Calculated properties

1. Ga2 O1 Y6 in Fm-3m, #225: PBEsol E_form -0.92 eV atom⁻¹
2. MgSnSi2O6 in R3, sheet, 1 layer: r²SCAN+rVV10 (remark: doubtful) EA 0.66 eV
3. ordered Hf0.2Ti0.8C in C2/m, #12, (100) face, d_slab = 8.9 Å: HISS workfunction 4.08 eV
4. TaCo2B4 in Immm, (100) surface, 7.6 Å film: HSE06 workfunction 5.23 eV
5. Y6CSe3S2 in C2/m: LDA mean density of states in a window of roughly ±0.4 eV centred on EF 0.360 states/eV per atom
6. TiIrPt2 in P4/mmm, neutral Ti-on-Pt antisite, 32-atom cell: HSE06 mean density of states in a window of roughly ±0.4 eV centred on EF 0.370 states/eV per atom
7. As2 Ba4 O1 in I4mm, #107, (100) face, d_slab = 5.1 Å: r2SCAN calculated lowest direct bandgap 0.985 eV
8. ordered Ta0.25Nb0.75Pt2 in Immm, #71: HSE06 (remark: doubtful: it includes the strain energy of another functional's geometry) ΔH_mix relative to TaPt2 (I4/mmm) and NbPt2 (I4/mmm) -0.177 meV per atom